Calculated properties

When the reaction Ni(iPr-amd)2* → Ni(iPr-amd)* + iPr-amd* on Al/Ni-terminated NiAl(110) precovered with 8.5 H per nm² (1.64 nm² cell, iPr-amd: N,N'-diisopropylacetamidinate) is calculated with rev-vdW-DF2 (remark: the barrier may be far too high, as the path may not begin at the reactant's lowest pose; the surface itself rearranges; DFT didn't follow the whole path), the Ni-N distance in the transition state (breaking bond) is 1.97 Å, the magnitude of the transition state's imaginary frequency (rigid slab) is 50 cm-1, the net Bader charge on the adsorbate in the transition state is -0.67 e and the zero-point correction to the forward barrier is 0.02 eV.